1. post-reaction complex of the silylation WOF₄ + SiH₄ → WO(SiH₃)F₃ + HF in the gas phase, singlet state: ωB97X-D3(BJ) length of the W–F bond that is cleaved in the reaction 2.57 Å, bond order (Mayer) of the W–F bond broken on going from reactants to products 0.18, length of the H–Si bond that is cleaved in the reaction 4.03 Å, bond order (Mayer) of the H–Si bond broken on going from reactants to products 0.00, distance between the W and Si atoms that become bonded in the reaction 2.58 Å, Mayer bond order of the W–Si bond formed in the reaction 0.94
2. InGaZnO4 (P2/m), Ga on Zn's site next to a vacancy of O, with its cations ordered, on the O site with 3 In + 1 Zn neighbours at a mean 2.12 Å, net spin 1 μB at charge +2 and 0 μB at charge +1, in a metastable form at charge +1: HISS (remark: one charge is never the lowest (negative U); the pair isn't bound at some charges; one vibration describes it poorly; such barriers missed their lab check, and real ones can be far lower) classical barrier to electron trapping by the defect in charge state +2, from configuration-coordinate curves 0.01 eV, Marcus electron-capture barrier, q = +2 0.00 eV, ΔEb for hole capture, q = +1 (classical, from potential energy curves along the configuration coordinate) 0.36 eV, nonradiative hole capture barrier in the Marcus approximation, charge state +1 before capture 0.31 eV
3. Cl-loss channel forming MoSCl₂⁻ in DEA to gaseous MoSCl₃: r2SCAN-D4//ωB97X-D3(BJ) (remark: not checked against measurements) thermochemical onset at 0 K 1.21 eV
4. isolated S⁰–Ar⁰ atom pair, lowest state found, head-on (180° c.m. scattering), c.m. energies: scalar-relativistic Hartree-Fock (remark: not checked against measurements) distance of closest approach at 1000 eV 0.4407 Å, distance of closest approach at 3000 eV 0.2782 Å